[transition-state theory on ωB97M-V//PBE0-D3(BJ)] gas-phase reaction NiHF → Ni + HF (remark: not checked against measurements): log10 of the high-pressure-limit rate constant in s⁻¹ at 200 °C = -8.9, log10 of the high-pressure-limit rate constant in s⁻¹ at 300 °C = -5.0, log10 of the high-pressure-limit rate constant in s⁻¹ at 400 °C = -2.3
[CCSD(T)//ωB97X-D3(BJ)] gaseous IrF4, name: iridium tetrafluoride (remark: not checked against measurements): IP_vert = 12.54 eV, vertical electron affinity = 3.96 eV, AEA = 4.31 eV, vertical electron detachment energy of the anion = 4.60 eV
[RPBE on r2SCAN geometries] TiAlN2 in I41/amd, no. 141, substitutional gold on the aluminum site (Au_Al), an ordered alloy (remark: not checked against measurements): heat of solution of gold (references: bulk Au and bulk Al) = 6.58 eV
[r²SCAN] amorphous In-Ga-Zn oxide (In:Ga:Zn = 3:1:2), O atom (bonded to 1 In, 1 Ga and 2 Zn; 2.96 Å from the defect) at interstitial H (charge -1; as H on metal; nearest metals Zn at 1.6 Å, In at 2.1 Å, Zn at 2.6 Å, Zn at 2.7 Å and Zn at 3.1 Å) (remark: not checked against measurements; a learned potential made the glass; usually not the lowest form at this charge; without the cell's charged background, about 0.2 eV higher per unit of positive charge; with the core hole its sign may differ): O 1s binding energy shift in the initial-state approximation, relative to the O mean in the pristine film = -0.05 eV, O 1s binding energy shift in the initial-state approximation, relative to the same atom without the defect = 0.11 eV
[r2SCAN+rVV10 with PBEsol's Born charges and ε∞] anatase TiO2 with 2 Sc for Ti and 2 Sb for Ti in 8 formula units, lowest arrangement found, stress-free, space group P2221, the ideal anatase cell's axes a ≤ b, single domain at 0 K and fixed strain (remark: this method missed its lab check): average static dielectric constant = 19.0, total (electronic + ionic) dielectric constant along a = 19.7, static ε_r along b = 19.7, c-axis static κ = 17.6
[PBEsol on HSE06 geometries] wurtzite ZnO in P63mc, vacancy of Zn, charge 0, spin 1, about Cs symmetry, nucleus: O with 3 Zn at 1.89 to 1.90 Å, 3.51 Å from the atom with the most spin: isotropic ¹⁷O HFCC = -3.55 MHz, ¹⁷O anisotropic hfi parameter (A∥ − a)/2 = -7.74 MHz, ¹⁷O quadrupole coupling constant = 2.09 MHz, integrated spin magnetization in the atom's Voronoi volume = 0.118 electrons
[r2SCAN with a full core hole] non-crystalline InGaZnO4 formed by cooling at 3 kelvin per picosecond, O atom (of a hydroxyl; neighbours Zn at 1.97 Å (which has 4 O), Zn at 2.05 Å (4 O), In at 2.23 Å (6 O); H at 0.988 Å; 0.99 Å from the defect) at interstitial H (charge +1; as a hydroxyl; nearest metals In at 2.3 Å, Zn at 2.4 Å, Zn at 2.4 Å, Ga at 2.7 Å and In at 2.8 Å) (remark: such values missed their lab check; a learned potential made the glass; includes a lasting rearrangement of the glass): shift in the O K-edge absorption threshold with respect to the same atom without the defect = 2.13 eV, centre-of-gravity shift of the O K-edge absorption spectrum with respect to the same atom in the defect-free cell = 0.90 eV
[r²SCAN] silicon in Fd-3m, no. 227, Ni substituting for Si at the Lomer dislocation, Burgers vector 1/2⟨110⟩, line along ⟨110⟩, glide plane (001), core structure: 5/7 ring, one defect per 15.4 Å of line (remark: the crystal between the cell's cores is strongly sheared): Ni nearest-neighbour distance at the dislocation core (q = 0) = 2.18 Å, Löwdin charge on Ni at the dislocation core in charge state 0 = 0.53 e, distance of the lowest-energy site from the dislocation core centre, charge state 0 = 8.5 Å, excess Voronoi volume of its most stable site in the clean dislocation core, for charge state 0 = 1.3 %
[r2SCAN on r2SCAN+rVV10 geometries] dried amorphous SiO2 surface with strained, exposed Si and a free OH density of 1.4 nm⁻², surface O atom (bonded to 2 Si, and to B of the adsorbate; 1.4 Å below the adsorbate-free surface's top heavy atom) beside intact adsorbed BF3, coverage 0.69 per nm² (remark: one small patch, and a learned potential made the glass; the surface is metastable, as it has a lower form; at best metastable, as a reacted form is lower): initial-state Bader charge of O (no core hole) = -1.60 e, final-state Bader charge of O, including the core-hole charge = -0.94 e
[r2SCAN+rVV10] pristine (010) facet of Pnma NiSi (smallest lattice constant b), surface Si atom (bonded to 4 Ni and Si, and to C of the adsorbate; 0.2 Å above the adsorbate-free surface's top heavy atom) beside reacted Pt(MeCp)Me3 (split into C8H13Pt (on Si) and CH3 (on Si)), coverage 0.89 per nm² (remark: the thin slab distorts; the surface is metastable, as it has a lower form; other products may be lower): length of the shortest silicon–nickel bond = 2.29 Å, Si-Ni bond length (max) = 2.45 Å, Si-Si bond distance = 2.45 Å, Si(surface)-C(adsorbate) bond distance = 1.90 Å
[r²SCAN] Hf atom in an interstitial position near the boundary between monoclinic HfO2(001) and amorphous SiO2, 1.1 Å into the amorphous SiO2 from interface 2, bonded to 5 O at charge +4, bonded to 6 O at charge -2 (remark: one site in one model; includes a wider rearrangement of the stack; the defect moves or rebonds away from this site; not converged with the cell's size; the same calculation in HSE06 missed its lab check): U_eff = E(q+1) + E(q−1) − 2E(q) at q = +3 = -1.32 eV
[DD-PBE0 on HSE06 geometries] ordered Hf0.5Zr0.5O2 in Pc, no. 7, substitutional gallium on the hafnium site (Ga_Hf), polar orthorhombic phase, Hf and Zr in alternate (001) planes, charge +1, spin 1, about C1 symmetry, nucleus: O with 1 Ga at 1.95 Å and 2 Zr at 2.05 to 2.20 Å, 2.73 Å from the atom with the most spin (remark: a lower, rearranged state exists): isotropic ¹⁷O HFCC = -2.69 MHz, ¹⁷O anisotropic hfi parameter (A∥ − a)/2 = -3.71 MHz, ¹⁷O quadrupole coupling constant = -3.10 MHz, integrated spin magnetization in the atom's Voronoi volume = 0.044 electrons
[r2SCAN-D4//ωB97X-D3(BJ)] gas-phase SiH3⁺ formation via e⁻ + Si(SiH3)F → SiF + SiH3⁺ + 2e⁻ (remark: not checked against measurements): minimum energy thermochemically required for the reaction at 0 K = 10.58 eV
[HSE06+D3(BJ)//r2SCAN+rVV10] 4-atom Cu cluster on bare bixbyite In2O3(111), lowest form found, unreacted with the surface (remark: the same calculation in r2SCAN+rVV10 missed its lab check; rests on an intact structure that is metastable against reacting with the surface): dissociation energy into adsorbed 2-atom and 2-atom clusters = 0.94 eV
[HSE06] an adatom of Bi on free-standing monolayer GaSe (remark: such sites, shapes and spins missed their lab check): μ_spin, net, at charge -1 = 0.0 Bohr magnetons, nearest-neighbor Bi–Ga distance in charge state -1 = 2.65 Å, Bader charge of the Bi atom in charge state -1 = 0.05 e, μ_spin, net, at charge -2 = 1 Bohr magnetons, nearest-neighbor Bi–Se distance in charge state -2 = 2.64 Å, Bi atom height h relative to the outer atomic plane of the sheet at charge -2 = 1.50 Å
[ωB97M-V/C-PCM//B3LYP-D4] the aqueous cleavage of the Ge-N bond of Ge(OH)3-NHGe(OH)3 (a cluster model of the oxidised surface of a nitride of Ge) by H3PO4, 3 further explicit waters, etchant at 1 mol/L, associative path (remark: this method missed its lab check): Gibbs free energy of the reactant complex relative to the separated reactants at 25 °C = 29.0 kJ/mol, first transition-state free energy referenced to the reactants at infinite separation (germanium–oxygen bond formation, 25 °C) = 22.1 kJ/mol, ΔG of the adduct intermediate with respect to the separate reactants at 25 °C = -14.0 kJ/mol, Gibbs free energy of TS2 (Ge–N bond cleavage) relative to the separated reactants at 25 °C = 2.2 kJ/mol, relative free energy of the product complex (PC) at 25 °C, with the sum of the isolated reactants set to zero = -17.5 kJ/mol
[ωB97M-V/SMD//B3LYP-D4 with no outer waters] [Au(CH4N2S)2]+ in water, linear, singlet, ligand bound by 2 S; ligand, in any protonation state: thiourea: Au IAO atomic charge = 0.35 e, mean intrinsic atomic orbital charge per thiourea ligand = 0.33 e, net atomic charge of the most positive H from IAO population analysis = 0.363 e
[r2SCAN-D4//ωB97X-D3(BJ)] the gas-phase reaction HfCl4 + Si(NH2)(OSiH3)3 → Hf(NHSi(OSiH3)3)Cl3 + HCl, second reactant: a molecular model of an amino group on oxide; surface modeled: silicon oxynitride (remark: not checked against measurements; the pair has a much lower bound form, so the molecule may stay on the site instead; the new group bends back onto the metal, which a surface may not allow): heat of reaction ΔH at 298 K = 34.8 kJ/mol
[scalar-relativistic r2SCAN] isolated neutral Si–Hf atom pair, lowest electronic state found, relative to the separate atoms (remark: not checked against measurements; lacks spin-orbit coupling, which matters here): pair interaction energy at an interatomic distance of 0.9 Å = 182.9 eV, pair interaction energy at an interatomic distance of 1 Å = 117.0 eV, pair interaction energy at an interatomic distance of 1.1 Å = 74.57 eV, pair interaction energy at an interatomic distance of 1.2 Å = 47.36 eV, pair interaction energy at an interatomic distance of 1.3 Å = 30.19 eV, pair interaction energy at an interatomic distance of 1.4 Å = 19.15 eV
[PBEsol ΔSCF on r2SCAN+rVV10 geometries] bare NiAl (110) substrate, C atom (in C2H6Ga; bonded to 3 H and Ga; one of 2 alike) of reacted GaMe3 (split into C2H6Ga (on Ni) and CH3 (on Al and Ni)), coverage 1.08 per nm² (remark: its lab check passed, but had no case like this; other products may be lower): binding energy E_b of the carbon 1s level with respect to the Fermi energy after calibration to one experimental line = 283.39 eV
[ωB97M-V//ωB97X-D3(BJ)] e + SbO2Cl → Cl + SbO2+ + 2e (dissociative ionization, gas phase) (remark: not checked against measurements; unsure, as CCSD(T) disagrees; a ground state's spin is unsure): minimum energy thermochemically required for the reaction at 0 K = 12.46 eV
[r2SCAN + Landauer transport] Si substituting for Co at the Σ11 (113)[1-10] symmetric tilt grain boundary in fluorite CoSi2, 2.13 solute atoms per nm² (remark: this method missed its lab check on pure metals' clean boundaries; the solute hardly binds there; the solute's site lies off the boundary plane; may not be converged): impurity-induced excess boundary resistance (resistance × area) = 0.060 fΩ m², areal resistance = 2.04 fΩ m², R̄ = 62.1 %, area-normalized Landauer conductance = 0.3039 ×10¹⁵ S/m²
[r2SCAN+rVV10] 5-cation-layer α-Al2O3(01-12) slab (corundum, R-3c) in vacuum, indexed on a 4.8 × 4.8 × 13.0 Å cell, bare (remark: not checked against measurements): E_surf (mean of both faces) = 2.61 J m-2, energy relative to the bulk α (corundum, R-3c) phase = 791.0 meV per cation, magnitude of the vacuum-level offset between the two faces = 1.87 eV
[transition-state theory on RPBE//r2SCAN+rVV10] clean Si(001)-(2×1), reaction GeH4(g) → GeH3* + H* (dissociative adsorption; GeH3 goes to the Ge atom and H to the Si atom) at the two atoms of one dimer (bare Si and bare Ge), 2.36 nm² cell (remark: r2SCAN+rVV10 missed its lab check on barriers): base-10 logarithm of the per-site rate (s⁻¹, per free site) of barrier crossing from the gas at 1 Torr and 400 °C = -0.4, base-10 logarithm of the per-site rate (s⁻¹, per free site) of barrier crossing from the gas at 1 Torr and 600 °C = 0.4, base-10 logarithm of the per-site rate (s⁻¹, per free site) of barrier crossing from the gas at 1 Torr and 800 °C = 1.0, base-10 logarithm of the per-site rate (s⁻¹, per free site) of barrier crossing from the gas at 1 Torr and 1000 °C = 1.4